formula; system; theory; remark; Ru 3d5/2 BE (vs. EF, one-point calibration to experiment) [eV]
clean (110)-oriented RuAl surface; "surface Ru atom (bonded to 6 Al and 4 Ru, and to N and Hf of the adsorbate; 0.2 Å above the adsorbate-free surface's top heavy atom) beside intact adsorbed HfCp(NMe2)3, coverage = 1.00/nm2"; PBEsol ΔSCF on r²SCAN+rVV10 geometries; "its lab check passed, but had no case like this; partly dissociated, with a bond stretched by over 18%; its calibration, in a metal, may not carry over; at best metastable, as a reacted form is lower"; 278.96